Computed values

At the r2SCAN with spin–orbit coupling level, BiAg4F7 [C2/m, monoclinic] shows a VB spin splitting of 0.00 meV, an α (VB spin splitting) of 0.00 eV Å, a conduction band spin-splitting energy of 0.00 meV and a conduction-band spin-splitting coefficient α of 0.00 eV Å.
According to r2SCAN with spin–orbit coupling, Ca2Zn2P3 [C2/m] has a VB spin splitting of 0.00 meV, an α (VB spin splitting) of 0.00 eV Å, a conduction band spin-splitting energy of 0.00 meV and a conduction-band spin-splitting coefficient α of 0.00 eV Å.
According to r2SCAN with spin–orbit coupling, Sn4BiLa3O14 [R-3m, rhombohedral] has a VB spin splitting of 0.00 meV, an α (VB spin splitting) of 0.00 eV Å, a conduction band spin-splitting energy of 0.00 meV and a conduction-band spin-splitting coefficient α of 0.00 eV Å.
According to r2SCAN with spin–orbit coupling, NbO2Cl [Pnma, orthorhombic] has a VB spin splitting of 0.00 meV, an α (VB spin splitting) of 0.00 eV Å, a conduction band spin-splitting energy of 0.00 meV and a conduction-band spin-splitting coefficient α of 0.00 eV Å.